Simulation summary

According to r2SCAN+rVV10, MgAsSe3 (C2/m) has a shear modulus G of 17 GPa and an E of 41 GPa.
According to DFT-r2SCAN, KAu2Cd4 (P4_2/mnm) has a shear modulus G of 18 GPa and an E of 47 GPa.
At the DFT-r2SCAN level, Mg3Ta4O12F2 (R-3m) shows a shear modulus G of 87 GPa and an E of 217 GPa.
At the DFT-r2SCAN level, Ti6AlC4 (Cmcm) shows a shear modulus G of 137 GPa and an E of 332 GPa.
At the DFT-r2SCAN level, Li4MgHg (P-3m1) shows a shear modulus G of 13 GPa and an E of 34 GPa.
According to DFT-r2SCAN, MoSi (P2_13) has a shear modulus G of 128 GPa and an E of 322 GPa.
According to DFT-r2SCAN, Rh4GaSi3 (Pm) has a shear modulus G of 96 GPa and an E of 249 GPa.
According to DFT-r2SCAN, Sr8Bi11TaO38 (P2) has a shear modulus G of 31 GPa and an E of 78 GPa.
At the r2SCAN+rVV10 level, BaNd4Se6 (Cmcm) shows a shear modulus G of 29 GPa and an E of 75 GPa.
At the r2SCAN+rVV10 level, Sr4Ta2O9 (P-3c1) shows a shear modulus G of 43 GPa and an E of 115 GPa.
At the DFT-r2SCAN level, 2H-cuprous aluminate (P6_3/mmc) shows a shear modulus G of 89 GPa and an E of 230 GPa.
At the DFT-r2SCAN level, Ce2WC2 (P42/mnm) shows a shear modulus G of 68 GPa and an E of 173 GPa.
According to DFT-r2SCAN, TaTe4 (P4/ncc) has a shear modulus G of 25 GPa and an E of 61 GPa.
According to DFT-r2SCAN, CoFeTi4S8 (P-1) has a shear modulus G of 54 GPa and an E of 130 GPa.
At the DFT-r2SCAN level, Sc7Ni2Te2 (Imm2) shows a shear modulus G of 39 GPa and an E of 101 GPa.
At the DFT-PBEsol level, WB4 (P63/mmc) shows a shear modulus G of 224 GPa and an E of 540 GPa.
According to DFT-r2SCAN, Zr4O5N2 (I4cm) has a shear modulus G of 115 GPa and an E of 296 GPa.
According to r2SCAN+rVV10, Mg4Pd5Sb4 (R3m) has a shear modulus G of 35 GPa and an E of 94 GPa.
According to r2SCAN+rVV10, Y3Ni6Zn2 (Im-3m) has a shear modulus G of 57 GPa and an E of 146 GPa.
At the DFT-r2SCAN level, Mg2V4O9 (C2/c) shows a shear modulus G of 96 GPa and an E of 248 GPa.
According to r2SCAN+U+rVV10, II-Ni4Nb2O9 has a shear modulus G of 77 GPa and an E of 204 GPa.
According to DFT-r2SCAN, Ag2Au3 (P4/m) has a shear modulus G of 27 GPa and an E of 76 GPa.
According to DFT-r2SCAN, HfNi2Rh (P4/mmm) has a shear modulus G of 103 GPa and an E of 265 GPa.
At the DFT-r2SCAN level, Pr2Co2Al (Immm) shows a shear modulus G of 23 GPa and an E of 61 GPa.
At the DFT-r2SCAN level, HoBi7Zn16V8O48 (P1) shows a shear modulus G of 35 GPa and an E of 92 GPa.
According to DFT-r2SCAN, Ca3Pd2Cu (Pnma) has a shear modulus G of 19 GPa and an E of 50 GPa.
According to DFT-r2SCAN, CuPtS2 (Pmna) has a shear modulus G of 23 GPa and an E of 64 GPa.
At the DFT-r2SCAN level, Pt8Ga7Sn8Te (F-43m) shows a shear modulus G of 29 GPa and an E of 81 GPa.
At the DFT-r2SCAN level, InRu2O6 (P321) shows a shear modulus G of 97 GPa and an E of 255 GPa.
At the DFT-r2SCAN level, HfBeB (P6_3/mmc) shows a shear modulus G of 173 GPa and an E of 397 GPa.
At the DFT-r2SCAN level, YPS (Pnma) shows a shear modulus G of 56 GPa and an E of 137 GPa.
At the r2SCAN+rVV10 level, NaSr2Ta3O9 (P-3m1) shows a shear modulus G of 103 GPa and an E of 265 GPa.